With PBEsol + SOC, we obtain for Ta2GaC MAX phase (space group P63/mmc) a temperature coefficient of resistivity at 300 K of 0.39 % per K, a specific electrical resistance at 77 K of 3.0 μΩ-cm, a lowest 8 nm nanowire resistivity among the three axes at 300 K of 25 μΩ-cm, a current-weighted MFP at 300 K of 7.2 nm, a Drude lifetime τD at T = 300 K of 11 fs and an electron thermal conductivity ke at 300 K (WF law) of 36 W/(m·K).
With r2SCAN, we obtain for Ca3Ga5 (space group Cmcm) a temperature coefficient of resistivity at 300 K of 0.36 % per K, a specific electrical resistance at 77 K of 5.3 μΩ-cm, a lowest 8 nm nanowire resistivity among the three axes at 300 K of 33 μΩ-cm, a current-weighted MFP at 300 K of 10 nm, a Drude lifetime τD at T = 300 K of 17 fs and an electron thermal conductivity ke at 300 K (WF law) of 22 W/(m·K).
Calculations on Pd4S (space group P-421c) with r2SCAN yield a temperature coefficient of resistivity at 300 K of 0.36 % per K, a specific electrical resistance at 77 K of 10 μΩ-cm, a lowest 8 nm nanowire resistivity among the three axes at 300 K of 64 μΩ-cm, a current-weighted MFP at 300 K of 3.8 nm, a Drude lifetime τD at T = 300 K of 12 fs and an electron thermal conductivity ke at 300 K (WF law) of 13 W/(m·K).
Calculations on NbPd8 intermetallic (space group #139) with r2SCAN yield a temperature coefficient of resistivity at 300 K of 0.36 % per K, a specific electrical resistance at 77 K of 1.4 μΩ-cm, a lowest 8 nm nanowire resistivity among the three axes at 300 K of 20 μΩ-cm, a current-weighted MFP at 300 K of 16 nm, a Drude lifetime τD at T = 300 K of 24 fs and an electron thermal conductivity ke at 300 K (WF law) of 86 W/(m·K).
With PBEsol + SOC, we obtain for NiAs-type CuSn (space group #194) a temperature coefficient of resistivity at 300 K of 0.35 % per K, a specific electrical resistance at 77 K of 1.1 μΩ-cm, a lowest 8 nm nanowire resistivity among the three axes at 300 K of 16 μΩ-cm, a current-weighted MFP at 300 K of 17 nm, a Drude lifetime τD at T = 300 K of 13 fs and an electron thermal conductivity ke at 300 K (WF law) of 130 W/(m·K).
Calculations on Y3Ge5 (space group Fdd2) with r2SCAN yield a temperature coefficient of resistivity at 300 K of 0.35 % per K, a specific electrical resistance at 77 K of 23 μΩ-cm, a lowest 8 nm nanowire resistivity among the three axes at 300 K of 84 μΩ-cm, a current-weighted MFP at 300 K of 3.1 nm, a Drude lifetime τD at T = 300 K of 5.7 fs and an electron thermal conductivity ke at 300 K (WF law) of 6.0 W/(m·K).
Calculations on Y2PdPt3Al2 intermetallic (space group #156) with r2SCAN yield a temperature coefficient of resistivity at 300 K of 0.36 % per K, a specific electrical resistance at 77 K of 3.3 μΩ-cm, a lowest 8 nm nanowire resistivity among the three axes at 300 K of 29 μΩ-cm, a current-weighted MFP at 300 K of 8.3 nm, a Drude lifetime τD at T = 300 K of 12 fs and an electron thermal conductivity ke at 300 K (WF law) of 38 W/(m·K).
With r2SCAN, we obtain for SrAg2Si2 (space group I4/mmm) a temperature coefficient of resistivity at 300 K of 0.38 % per K, a specific electrical resistance at 77 K of 1.4 μΩ-cm, a lowest 8 nm nanowire resistivity among the three axes at 300 K of 22 μΩ-cm, a current-weighted MFP at 300 K of 15 nm, a Drude lifetime τD at T = 300 K of 17 fs and an electron thermal conductivity ke at 300 K (WF law) of 72 W/(m·K).
Calculations on Ba4RhAuZn2 (space group P-6m2) with PBEsol + SOC yield a temperature coefficient of resistivity at 300 K of 0.34 % per K, a specific electrical resistance at 77 K of 17 μΩ-cm, a lowest 8 nm nanowire resistivity among the three axes at 300 K of 120 μΩ-cm, a current-weighted MFP at 300 K of 8.5 nm, a Drude lifetime τD at T = 300 K of 20 fs and an electron thermal conductivity ke at 300 K (WF law) of 9.3 W/(m·K).
Calculations on In4As3S (space group #121) with r2SCAN yield a temperature coefficient of resistivity at 300 K of 0.35 % per K, a specific electrical resistance at 77 K of 8.8 μΩ-cm, a lowest 8 nm nanowire resistivity among the three axes at 300 K of 75 μΩ-cm, a current-weighted MFP at 300 K of 6.7 nm, a Drude lifetime τD at T = 300 K of 9.4 fs and an electron thermal conductivity ke at 300 K (WF law) of 16 W/(m·K).
With PBEsol + SOC, we obtain for ScAu4 (space group I4/m) a temperature coefficient of resistivity at 300 K of 0.35 % per K, a specific electrical resistance at 77 K of 2.1 μΩ-cm, a lowest 8 nm nanowire resistivity among the three axes at 300 K of 26 μΩ-cm, a current-weighted MFP at 300 K of 18 nm, a Drude lifetime τD at T = 300 K of 23 fs and an electron thermal conductivity ke at 300 K (WF law) of 68 W/(m·K).
Calculations on the lanthanum silver antimonide LaAgSb2 (space group #129) with PBEsol + SOC yield a temperature coefficient of resistivity at 300 K of 0.35 % per K, a specific electrical resistance at 77 K of 5.7 μΩ-cm, a lowest 8 nm nanowire resistivity among the three axes at 300 K of 46 μΩ-cm, a current-weighted MFP at 300 K of 9.5 nm, a Drude lifetime τD at T = 300 K of 11 fs and an electron thermal conductivity ke at 300 K (WF law) of 26 W/(m·K).
Calculations on TaPt2 intermetallic (space group #63) with PBEsol + SOC yield a temperature coefficient of resistivity at 300 K of 0.35 % per K, a specific electrical resistance at 77 K of 5.5 μΩ-cm, a lowest 8 nm nanowire resistivity among the three axes at 300 K of 40 μΩ-cm, a current-weighted MFP at 300 K of 7.0 nm, a Drude lifetime τD at T = 300 K of 12 fs and an electron thermal conductivity ke at 300 K (WF law) of 27 W/(m·K).
With r2SCAN, we obtain for iridium a temperature coefficient of resistivity at 300 K of 0.36 % per K, a specific electrical resistance at 77 K of 0.69 μΩ-cm, a lowest 8 nm nanowire resistivity among the three axes at 300 K of 10 μΩ-cm, a current-weighted MFP at 300 K of 8.6 nm, a Drude lifetime τD at T = 300 K of 8.9 fs and an electron thermal conductivity ke at 300 K (WF law) of 160 W/(m·K).
With r2SCAN, we obtain for Y3PdPt2In3 (space group P-62m) a temperature coefficient of resistivity at 300 K of 0.35 % per K, a specific electrical resistance at 77 K of 7.6 μΩ-cm, a lowest 8 nm nanowire resistivity among the three axes at 300 K of 26 μΩ-cm, a current-weighted MFP at 300 K of 5.1 nm, a Drude lifetime τD at T = 300 K of 7.6 fs and an electron thermal conductivity ke at 300 K (WF law) of 18 W/(m·K).
Calculations on Zr3NbC2N2 (space group #166) with r2SCAN yield a temperature coefficient of resistivity at 300 K of 0.44 % per K, a specific electrical resistance at 77 K of 2.1 μΩ-cm, a lowest 8 nm nanowire resistivity among the three axes at 300 K of 33 μΩ-cm, a current-weighted MFP at 300 K of 4.7 nm, a Drude lifetime τD at T = 300 K of 5.6 fs and an electron thermal conductivity ke at 300 K (WF law) of 32 W/(m·K).
With PBEsol + SOC, we obtain for BaAu2 intermetallic (space group #191) a temperature coefficient of resistivity at 300 K of 0.34 % per K, a specific electrical resistance at 77 K of 4.6 μΩ-cm, a lowest 8 nm nanowire resistivity among the three axes at 300 K of 32 μΩ-cm, a current-weighted MFP at 300 K of 12 nm, a Drude lifetime τD at T = 300 K of 14 fs and an electron thermal conductivity ke at 300 K (WF law) of 37 W/(m·K).
With r2SCAN, we obtain for body-centered cubic vanadium a temperature coefficient of resistivity at 300 K of 0.37 % per K, a specific electrical resistance at 77 K of 4.1 μΩ-cm, a lowest 8 nm nanowire resistivity among the three axes at 300 K of 32 μΩ-cm, a current-weighted MFP at 300 K of 1.5 nm, a Drude lifetime τD at T = 300 K of 2.6 fs and an electron thermal conductivity ke at 300 K (WF law) of 26 W/(m·K).
With r2SCAN, we obtain for BaPd3Ag2 intermetallic (space group #191) a temperature coefficient of resistivity at 300 K of 0.34 % per K, a specific electrical resistance at 77 K of 3.2 μΩ-cm, a lowest 8 nm nanowire resistivity among the three axes at 300 K of 37 μΩ-cm, a current-weighted MFP at 300 K of 19 nm, a Drude lifetime τD at T = 300 K of 24 fs and an electron thermal conductivity ke at 300 K (WF law) of 50 W/(m·K).
With r2SCAN, we obtain for Tb4Rh7Sb6 (space group Im-3m) a temperature coefficient of resistivity at 300 K of 0.35 % per K, a specific electrical resistance at 77 K of 17 μΩ-cm, a lowest 8 nm nanowire resistivity among the three axes at 300 K of 110 μΩ-cm, a current-weighted MFP at 300 K of 3.0 nm, a Drude lifetime τD at T = 300 K of 8.5 fs and an electron thermal conductivity ke at 300 K (WF law) of 8.4 W/(m·K).
Calculations on HfSn2 intermetallic (space group #180) with r2SCAN yield a temperature coefficient of resistivity at 300 K of 0.35 % per K, a specific electrical resistance at 77 K of 3.7 μΩ-cm, a lowest 8 nm nanowire resistivity among the three axes at 300 K of 36 μΩ-cm, a current-weighted MFP at 300 K of 9.0 nm, a Drude lifetime τD at T = 300 K of 11 fs and an electron thermal conductivity ke at 300 K (WF law) of 38 W/(m·K).
Calculations on Hf4AlAs (space group I422) with PBEsol + SOC yield a temperature coefficient of resistivity at 300 K of 0.35 % per K, a specific electrical resistance at 77 K of 5.9 μΩ-cm, a lowest 8 nm nanowire resistivity among the three axes at 300 K of 40 μΩ-cm, a current-weighted MFP at 300 K of 9.1 nm, a Drude lifetime τD at T = 300 K of 19 fs and an electron thermal conductivity ke at 300 K (WF law) of 22 W/(m·K).
Calculations on ordered NiGe0.5Si0.5 (space group #26) with r2SCAN yield a temperature coefficient of resistivity at 300 K of 0.38 % per K, a specific electrical resistance at 77 K of 1.3 μΩ-cm, a lowest 8 nm nanowire resistivity among the three axes at 300 K of 17 μΩ-cm, a current-weighted MFP at 300 K of 14 nm, a Drude lifetime τD at T = 300 K of 18 fs and an electron thermal conductivity ke at 300 K (WF law) of 74 W/(m·K).
With r2SCAN, we obtain for BaIrCuAl5 intermetallic (space group #44) a temperature coefficient of resistivity at 300 K of 0.37 % per K, a specific electrical resistance at 77 K of 2.8 μΩ-cm, a lowest 8 nm nanowire resistivity among the three axes at 300 K of 25 μΩ-cm, a current-weighted MFP at 300 K of 12 nm, a Drude lifetime τD at T = 300 K of 14 fs and an electron thermal conductivity ke at 300 K (WF law) of 39 W/(m·K).